Simulation summary

crystal; case; theory; remark; result
Si(110) at 1 ML H coverage (one H on every top-layer Si); reaction Si-H* + Ru(tmm)(CO)3 → Si-Ru(CO)3(tmm·H)* (Ru(tmm)(CO)3 = tricarbonyl(trimethylenemethane)ruthenium), in-plane cell area 1.25 nm², pressure of the gas 10 Pa; transition-state theory on r2SCAN+rVV10; "this method missed its lab check on sticking probabilities; from a constrained structure, not a true saddle; with estimated vibrations"; "Arrhenius activation energy of the reaction from the adsorbed state (250 °C) 1.58 eV; log10 of the prefactor of the reaction from the adsorbed state in s⁻¹ (250 °C) 13.1; log10 of the rate constant of the reaction from the adsorbed state in s⁻¹ (250 °C) -2.1; log10 of the reverse rate constant in s⁻¹ (250 °C) 3.0; log10 of the forward rate per site in s⁻¹, ignoring the reverse reaction (250 °C) -12.1"
hydroxylated wurtzite ZnO(0001), with 5.6 bridging OH per nm²; "reaction Ru(tmm)(CO)3 → RuC7H6O3* (in which the surface's O-H bond parts; Ru(tmm)(CO)3 = tricarbonyl(trimethylenemethane)ruthenium) at a full inhibitor layer of (dimethylamino)trimethylsilane (bound by SiMe3(NMe2) + H* → SiC3H9* + C2H7N; 2.8 per nm²), 1.44 nm² cell, gas at 10 Pa"; transition-state theory on r2SCAN+rVV10; "not checked against measurements; the polar slab has an unscreened field; the product can fall back, so it assumes a further step that takes 1 s; with estimated vibrations"; "log10 of the net rate per site in s⁻¹, ignoring competing reactions (150 °C) -27.8; log10 of the net rate per site in s⁻¹, ignoring competing reactions (250 °C) -25.4; log10 of the net rate per site in s⁻¹, ignoring competing reactions (350 °C) -23.8"
pristine TiN(100); "reaction C2H5S* + H2 → C2H6S + H* at a full inhibitor layer of diethyl sulfide (bound by Et2S → C2H5S* + C2H5*; 2.2 per nm²), in-plane cell area 1.78 nm², pressure of the gas 10 Pa"; transition-state theory on optB88-vdW//r2SCAN+rVV10; r2SCAN+rVV10 missed its lab check on layers' densities and losses; "Arrhenius activation energy of the reaction from the adsorbed state (250 °C) 0.53 eV; log10 of the rate constant of the reaction from the adsorbed state in s⁻¹ (250 °C) 6.9; log10 of the reverse rate constant in s⁻¹ (250 °C) 12.4; Arrhenius activation energy of desorption of the gaseous product (250 °C) 1.15 eV; log10 of the rate constant of desorption of the gaseous product in s⁻¹ (250 °C) 6.1; log10 of the reaction probability per collision (250 °C) -14.4"
pristine Cu(111); "reaction Ru(EtCp)2 → C14H17Ru* + H* (by C-H scission; Ru(EtCp)2 = bis(ethylcyclopentadienyl)ruthenium) at a full inhibitor layer of 1-hexene (bound by BuCHCH2 → C6H11* + ½ H2; 2.7 per nm²), slab cell with a surface area of 1.48 nm²"; r2SCAN+rVV10; "not checked against measurements; an unconfirmed saddle"; "transition-state energy (relative to the separated reactants) 0.72 eV; activation barrier (from the adsorbed state) 1.62 eV; shift of the transition-state energy by the inhibitor (inhibited less uninhibited surface, each at its best site) 0.76 eV"
non-crystalline Ta2O5 with 4.7 surface OH groups per square nanometer; "reaction MoCl5 → MoCl4* + Cl* at a full inhibitor layer of trimethoxy(propyl)silane (bound by Si(nPr)(OMe)3 + H* → SiC5H13O2* + CH4O; 1.6 per nm²), slab cell with a surface area of 1.27 nm²"; optB88-vdW//r2SCAN+rVV10; "not checked against measurements; in the adsorbed product the ligand only bridges to the surface; one patch of a glass that a learned potential made; the slab has a lower form"; reaction energy (from the separated reactants to the adsorbed products) -1.29 eV
pristine Mo(110); "reaction [C4H9S]* + AlCl3 → Cl* + [C4H9S]AlCl2* at a full inhibitor layer of butanethiol (bound by BuSH → C4H9S* + ½ H2; 5.9 per nm²), less one molecule per cell,, in-plane cell area 1.54 nm², pressure of the gas 10 Pa"; transition-state theory on r2SCAN+rVV10; "not checked against measurements; from a constrained structure, not a true saddle; other bonds change too; the rate leaves out the wait in a deeper state, so may be far too fast; the separated products may be too high; the top may be a constrained point on the way into the layer; with estimated vibrations"; "log10 of the net rate per site in s⁻¹, ignoring competing reactions (150 °C) -0.5; log10 of the net rate per site in s⁻¹, ignoring competing reactions (250 °C) -0.4; log10 of the net rate per site in s⁻¹, ignoring competing reactions (350 °C) -0.3"
amorphous HfO2 with 6.7 OH per nm²; "bis(ethylcyclopentadienyl)ruthenium adsorbed on a full inhibitor layer of bis(dimethylamino)dimethylsilane (bound by SiMe2(NMe2)2 + H* → SiC4H12N* + C2H7N; 1.7 per nm²), less one molecule per cell,, 1.19 nm² cell"; rev-vdW-DF2//r2SCAN+rVV10; "not checked against measurements; one patch of a glass that a learned potential made"; molecular adsorption energy (negative if bound) -1.17 eV
hydroxylated (0001) face of hexagonal La2O3 at an areal OH density of 10.0 nm⁻²; reaction O-H* + MoO2Cl2 → O-MoOCl2(OH)*, slab cell with a surface area of 1.20 nm²; ωB97M-V//r2SCAN+rVV10; "r2SCAN+rVV10 missed its lab check on barriers; a higher saddle may lie on the way; other bonds change too; the saddle may be that of another motion; the slab has a lower form; the surface has many forms, and lower ones may exist"; transition-state energy (relative to the separated reactants) -2.17 eV
non-crystalline SiO2 with 4.1 surface OH groups per square nanometer; "reaction O-H* + Si(NCO)4 → O-Si(NCO)3* + HNCO at a full inhibitor layer of (dimethylamino)trimethylsilane (bound by SiMe3(NMe2) + H* → SiC3H9* + C2H7N; 2.8 per nm²), in-plane cell area 1.45 nm², pressure of the gas 10 Pa"; transition-state theory on optB88-vdW//r2SCAN+rVV10; "not checked against measurements; one patch of a glass that a learned potential made; the slab has a lower form; with estimated vibrations"; "log10 of the net rate per site in s⁻¹, ignoring competing reactions (150 °C) -23.6; log10 of the net rate per site in s⁻¹, ignoring competing reactions (250 °C) -19.8; log10 of the net rate per site in s⁻¹, ignoring competing reactions (350 °C) -17.2"
pristine W(110); "reaction HfCl4 → HfCl3* + Cl* at a full inhibitor layer of 1,2-ethanedithiol (bound by ethanedithiol → C2H5S2* + ½ H2; 3.4 per nm²), less one molecule per cell,, slab cell with a surface area of 1.48 nm²"; r2SCAN+rVV10; an unconfirmed saddle; "Bader charge of the reacting Hf atom at the transition state 2.06 e; Bader charge of the reacting Cl atom at the transition state -0.65 e"
a-Si3N4 surface bearing 4.3 NH2 groups and 4.3 NH groups per nm²; "reaction N-H* + Ru(EtCp)2 → N-Ru(EtCp)* + EtCpH (Ru(EtCp)2 = bis(ethylcyclopentadienyl)ruthenium) at a full inhibitor layer of pinacolborane (bound by HBpin + H* → BC6H12O2* + H2; 1.7 per nm²), less one molecule per cell,, in-plane cell area 1.16 nm², pressure of the gas 10 Pa"; transition-state theory on r2SCAN+rVV10; "not checked against measurements; its edge-sharing tetrahedra may be unusually reactive; one patch of a glass that a learned potential made; the slab has a lower form; with estimated vibrations"; "log10 of the net rate per site in s⁻¹, ignoring competing reactions (150 °C) -20.3; log10 of the net rate per site in s⁻¹, ignoring competing reactions (250 °C) -15.7; log10 of the net rate per site in s⁻¹, ignoring competing reactions (350 °C) -12.6"
bare Ru(0001); "reaction Hf(NMe2)4 → Hf(NMe2)3* + NMe2* (Hf(NMe2)4 = tetrakis(dimethylamido)hafnium) at a full inhibitor layer of benzenethiol (bound by PhSH → C6H5S* + ½ H2; 1.9 per nm²), 1.57 nm² cell, gas at 10 Pa"; transition-state theory on optB88-vdW//r2SCAN+rVV10; "not checked against measurements; an unconfirmed saddle; the inhibitors move aside, over an unknown barrier; with estimated vibrations"; log10 of the rate constant of the reaction from the adsorbed state in s⁻¹ (250 °C) -8.8
GaN(0001), with OH on three in four of the top Ga atoms and H2O on the rest; reaction O-H* + MoO2Cl2 → O-MoO2Cl* + HCl, 1.05 nm² cell; r2SCAN+rVV10; "this method missed its lab check on barriers; a lower path may exist; other bonds change too; the polar slab has an unscreened field; the slab has a lower form"; transition-state energy (relative to the separated reactants) -0.52 eV
Ge(100)-2×1:H, with a single H on every dimer atom; reaction Ge-H* + Hf(NMe2)4 → Ge-Hf(NMe2)3* + HNMe2 (Hf(NMe2)4 = tetrakis(dimethylamido)hafnium), slab cell with a surface area of 1.28 nm²; ωB97M-V//r2SCAN+rVV10; not checked against measurements; "reaction energy (from the separated reactants to the adsorbed products) -0.98 eV; reaction energy (from the separated reactants to the separated products) -0.55 eV; desorption energy of the gaseous product 0.42 eV"
disordered RuO2/Ru(0001) with 3.8 OH nm⁻², a stand-in for ruthenium's native oxide; "reaction C2H3O2* → CH3* + CO2 at a full inhibitor layer of acetic acid (bound by AcOH + OH* → C2H3O2* + H2O; 3.8 per nm²), slab cell with a surface area of 1.57 nm²"; transition-state theory on optB88-vdW//r2SCAN+rVV10; "r2SCAN+rVV10 missed its lab check on layers' densities and losses; a higher saddle may lie on the way; a structure isn't fully relaxed; its electronic state is in doubt; one patch of a glass that a learned potential made"; "Arrhenius activation energy of the forward reaction (250 °C) 1.88 eV; log10 of the rate constant of the forward reaction in s⁻¹ (250 °C) -4.5; log10 of the reverse rate constant in s⁻¹ (250 °C) 4.5"
bare Pt(111); "reaction C5H7O2* + H2O → Hacac + OH* at a full inhibitor layer of acetylacetone (enol) (bound by Hacac → C5H7O2* + ½ H2; 2.4 per nm²), 1.67 nm² cell, gas at 10 Pa"; transition-state theory on optB88-vdW//r2SCAN+rVV10; "r2SCAN+rVV10 missed its lab check on layers' densities and losses; a higher saddle may lie on the way"; "Arrhenius activation energy of the reaction from the adsorbed state (250 °C) 1.30 eV; log10 of the rate constant of the reaction from the adsorbed state in s⁻¹ (250 °C) -0.3; log10 of the reaction probability per collision (250 °C) -13.0"